{"compound": "Li2CeAs2", "space_group": "P-3m1", "system": "temperature: 300, mass of: Li, mass: 35.0", "method": "Boltzmann equation in r2SCAN, with Li's mass set to 35", "mean lattice thermal conductivity at 300 K by the Boltzmann equation in r2SCAN, with one element's mass changed [W/(m K)]": 6.33, "lattice thermal conductivity in its best direction at 300 K by the Boltzmann equation in r2SCAN, with one element's mass changed [W/(m K)]": 7.23, "lattice thermal conductivity in its worst direction at 300 K by the Boltzmann equation in r2SCAN, with one element's mass changed [W/(m K)]": 4.52, "ratio of the best direction's lattice thermal conductivity to the worst's at 300 K by the Boltzmann equation in r2SCAN, with one element's mass changed": 1.60, "mean lattice thermal conductivity with one isotope of each element at 300 K by the Boltzmann equation in r2SCAN, with one element's mass changed [W/(m K)]": 6.76, "mean width of the phonons, as a share of their frequency, at 300 K by the Boltzmann equation in r2SCAN, with one element's mass changed [%]": 0.79}
{"compound": "LiRu6P4", "space_group": "P-6m2", "method": "r2SCAN", "density [g/cm³]": 8.29, "energy above competing phases [meV/atom]": 22, "cohesive energy [eV/atom]": 5.39, "states at Fermi level [per eV per atom]": 0.44}
{"compound": "MnPtF6", "space_group": "R-3", "method": "r2SCAN", "highest vibration at Γ, without the longitudinal shift [cm⁻¹]": 548, "share of the strongest infrared line in the strength of all [%]": 49, "strength of the strongest infrared line [km/mol per formula unit]": 1063, "strength per volume of all the infrared lines [km/mol per Å³]": 20.34, "frequency of the strongest infrared line [cm⁻¹]": 546}
{"compound": "LaSc3Te6", "space_group": "P21/m", "system": "temperature: 300", "method": "HSE06", "lattice thermal conductivity in its best direction at 300 K by the Boltzmann equation in HSE06 [W/(m K)]": 2.51, "mean lattice thermal conductivity with one isotope of each element at 300 K by the Boltzmann equation in HSE06 [W/(m K)]": 1.75, "share of the heat-carrying phonons' scattering that is by four-phonon collisions at 300 K by the Boltzmann equation in HSE06 [%]": 5.9, "free path beyond which half of the heat is carried at 300 K by the Boltzmann equation in HSE06 [nm]": 19.7, "lattice thermal conductivity along a at 300 K by the Boltzmann equation in HSE06 [W/(m K)]": 1.10, "lattice thermal conductivity along b at 300 K by the Boltzmann equation in HSE06 [W/(m K)]": 2.51}
{"compound": "PtSeS", "space_group": "P3m1", "method": "r2SCAN", "net moment [μB/atom]": 0.00}
{"compound": "Pb2SeS", "space_group": "R-3m", "system": "temperature: 300", "method": "PBEsol", "lattice thermal conductivity along c at 300 K by the Boltzmann equation in PBEsol [W/(m K)]": 1.69}
{"compound": "Ta", "space_group": "Im-3m", "method": "r2SCAN", "density [g/cm³]": 16.65, "cohesive energy [eV/atom]": 7.96, "states at Fermi level [per eV per atom]": 1.226, "lab value": "density = 16.4 g/cm³ (cubic), cohesive energy = 781 kJ/mol, or 8.09 eV per atom (bcc, heat of atomization at 298 K)"}
{"compound": "CaSn3", "space_group": "Pm-3m", "method": "PBEsol with the coupling to phonons", "Sommerfeld coefficient γ [mJ/(mol K²)]": 3.48}